Ru2IrCo2 (R3m), Au substituting for Co (next to 6 Co and 6 Ru), 25% Au by optB86b-vdW (remark: doubtful) → total spin magnetic moment of the cell 2.97 Bohr magnetons
Cu3PS2Se2 (No. 31), substitutional Bi on the Se site (Bi_Se) (site 1 of 2), site fraction 1/8 by DFT-r2SCAN → total spin magnetic moment of the cell 0.998 Bohr magnetons, largest single-site spin moment (m_max) 0.195 Bohr magnetons
wolframite-type indium vanadate, substitutional Fe on the In site (Fe_In), site fraction 1/4 by r2SCAN+rVV10 → total spin magnetic moment of the cell 5 Bohr magnetons, largest single-site spin moment (m_max) 3.923 Bohr magnetons
K2CaSnO4 (P2/m), neutral Ca-on-Sn antisite, 32-atom cell by DFT-r2SCAN → total spin magnetic moment of the cell 2 Bohr magnetons, largest single-site spin moment (m_max) 0.495 Bohr magnetons
CaZn3F8 (No. 8), neutral interstitial F (F_i), 36 atoms/cell by DFT (LDA) (remark: doubtful) → total spin magnetic moment of the cell 0.000 Bohr magnetons, largest single-site spin moment (m_max) 0.000 Bohr magnetons
zincblende gallium phosphide (No. 216), substitutional vanadium on the Ga site, site fraction 1/27 by DFT-r2SCAN → total spin magnetic moment of the cell 2 Bohr magnetons, largest single-site spin moment (m_max) 1.753 Bohr magnetons
Ag2Cu2TiS4 (I-42m), Al substituting for Ti, 1 in 4 by DFT-r2SCAN (remark: doubtful: the moment doesn't fit the electron count, so bands are partly filled on this k-mesh) → total spin magnetic moment of the cell 0.877 Bohr magnetons, largest single-site spin moment (m_max) 0.093 Bohr magnetons
CuSO3 (No. 12), neutral Cu vacancy (V_Cu), 30 atoms/cell by SCAN+rVV10 (remark: doubtful) → total spin magnetic moment of the cell 0.036 Bohr magnetons, largest single-site spin moment (m_max) 0.574 Bohr magnetons
SrTiVO5 (C2/c), Ba substituting for Sr, 1 in 4 by r2SCAN+D3(BJ)-ATM → total spin magnetic moment of the cell 4 Bohr magnetons
SiBiTe3, substitutional Sn on the Bi site (Sn_Bi) in a sheet, site fraction 1/6 by r2SCAN+rVV10 (remark: doubtful) → total spin magnetic moment of the cell 0.497 Bohr magnetons, largest single-site spin moment (m_max) 0.074 Bohr magnetons
LiNbO3-type magnesium titanate, substitutional P on the Mg site (P_Mg), site fraction 1/8 by DFT-r2SCAN → total spin magnetic moment of the cell 1 Bohr magnetons, largest single-site spin moment (m_max) 0.183 Bohr magnetons
AgCrP2S6 (silver chromium thiophosphate) (No. 13), substitutional Cd on the Ag site (Cd_Ag), site fraction 1/4 by rVV10 (remark: not the ground state) → total spin magnetic moment of the cell 11 Bohr magnetons, largest single-site spin moment (m_max) 2.614 Bohr magnetons
ZrS2Br2, substitutional Sb on the S site (Sb_S) (site 1 of 2) in a sheet, 25% Sb-doped by r2SCAN+rVV10 → total spin magnetic moment of the cell 1 Bohr magnetons, largest single-site spin moment (m_max) 0.176 Bohr magnetons
InGa2Al5N8 (P-4m2), neutral N vacancy (next to 2 Al, 1 Ga and 1 In), 32-atom cell by DFT (LDA) → total spin magnetic moment of the cell 0.926 Bohr magnetons, largest single-site spin moment (m_max) 0.223 Bohr magnetons
IrO2 (P42/mnm), V substituting for Ir, 1 in 8 by DFT-r2SCAN (remark: doubtful) → total spin magnetic moment of the cell 1.781 Bohr magnetons
Rb3K2CuSb2 (No. 166), substitutional Ca on the Rb site (Ca_Rb) (next to 3 Cu, 4 K, 4 Rb and 3 Sb), site fraction 1/12 by DFT-PBEsol (remark: doubtful: the moment doesn't fit the electron count, so bands are partly filled on this k-mesh) → total spin magnetic moment of the cell 0.750 Bohr magnetons, largest single-site spin moment (m_max) 0.111 Bohr magnetons
MoSTe (No. 156), neutral Mo-on-Te antisite (Mo_Te) (site 1 of 3), 36 atoms/cell by DFT (LDA) (remark: doubtful: the moment doesn't fit the electron count, so bands are partly filled on this k-mesh) → total spin magnetic moment of the cell 0.922 Bohr magnetons, largest single-site spin moment (m_max) 0.582 Bohr magnetons
tetragonal hafnium oxide, substitutional Bi on the Hf site (Bi_Hf), site fraction 1/16 by DFT-PBEsol → total spin magnetic moment of the cell 1 Bohr magnetons, largest single-site spin moment (m_max) 0.144 Bohr magnetons
GeS2 (germanium disulfide) (No. 43), substitutional Mn on the Ge site (Mn_Ge) (site 1 of 2), site fraction 1/12 by r2SCAN+rVV10 → total spin magnetic moment of the cell 3 Bohr magnetons, largest single-site spin moment (m_max) 2.921 Bohr magnetons
CaV2O5 (No. 11), substitutional Cl on the O site (Cl_O) (next to 3 V), site fraction 1/20 by DFT-r2SCAN → total spin magnetic moment of the cell 1 Bohr magnetons, largest single-site spin moment (m_max) 1.231 Bohr magnetons
Hg3AsS4Cl (No. 186), substitutional O on the Cl site (O_Cl), site fraction 1/4 by DFT-r2SCAN (remark: doubtful: it relaxed to a cell whose proportions differ from the given one's by over 8%) → total spin magnetic moment of the cell 1 Bohr magnetons, largest single-site spin moment (m_max) 0.139 Bohr magnetons
Na2MoF6 (P-31m), neutral Na interstitial, 27-atom cell by AM05 → total spin magnetic moment of the cell 6.999 Bohr magnetons, largest single-site spin moment (m_max) 1.969 Bohr magnetons
Ba2TlNbO6 (No. 148), substitutional Rb on the Ba site (Rb_Ba), site fraction 1/8 by DFT-PBEsol (remark: doubtful) → total spin magnetic moment of the cell 0.997 Bohr magnetons
scheelite-type ScVO4 (I41/a), Te substituting for Sc, 1 in 10 by rev-vdW-DF2+U → total spin magnetic moment of the cell 1 Bohr magnetons, largest single-site spin moment (m_max) 0.245 Bohr magnetons
zincblende gallium antimonide (No. 216), substitutional Zr on the Ga site (Zr_Ga), site fraction 1/16 by DFT-PBEsol (remark: doubtful: the moment doesn't fit the electron count, so bands are partly filled on this k-mesh) → total spin magnetic moment of the cell 0.780 Bohr magnetons, largest single-site spin moment (m_max) 0.392 Bohr magnetons
Cs2Na3LiAs2 (No. 6), substitutional Pb on the Na site (Pb_Na) (next to 3 As, 1 Li and 2 Na), site fraction 1/12 by TASK (remark: doubtful) → total spin magnetic moment of the cell 1 Bohr magnetons
Cd10SSe5Te4 (No. 1), substitutional As on the Te site (As_Te) (site 1 of 4), site fraction 1/8 by PBEsol+D3 (remark: doubtful: the moment doesn't fit the electron count, so bands are partly filled on this k-mesh) → total spin magnetic moment of the cell 0.555 Bohr magnetons, largest single-site spin moment (m_max) 0.195 Bohr magnetons
Cu2TeBr6 (R-3), neutral Cu vacancy, 36-atom cell by rVV10 → total spin magnetic moment of the cell 1 Bohr magnetons, largest single-site spin moment (m_max) 0.182 Bohr magnetons
InPbClI2, Te substituting for I in a sheet, 25% Te by DFT (LDA) (remark: doubtful) → total spin magnetic moment of the cell 0.085 Bohr magnetons, largest single-site spin moment (m_max) 0.019 Bohr magnetons
LiLa2FeO6 (No. 148), substitutional Cd on the Fe site (Cd_Fe), site fraction 1/4 by PBEsol+U (remark: not the ground state) → total spin magnetic moment of the cell 10 Bohr magnetons, largest single-site spin moment (m_max) 3.021 Bohr magnetons
2H-silicon, substitutional Co (Co_Si), site fraction 1/36 by DFT-PBEsol (remark: doubtful: the moment doesn't fit the electron count, so bands are partly filled on this k-mesh) → total spin magnetic moment of the cell 0.500 Bohr magnetons, largest single-site spin moment (m_max) 0.222 Bohr magnetons
alpha-B (R-3m), S substituting for B (7-fold site), 8.33% S by WC → total spin magnetic moment of the cell 0.962 Bohr magnetons, largest single-site spin moment (m_max) 0.313 Bohr magnetons